Calculated properties

According to DFT-r2SCAN, the Ti-Mo-Zn compound Ti$_{3}$Mo$_{2}$Zn in P$\bar{3}$m1 has a net magnetization of 0.00 μB/atom.

According to DFT-r2SCAN, CdInPS in Pmn2$_{1}$ has a high-frequency dielectric constant ε$_{∞}$ (r2SCAN) of 7.37.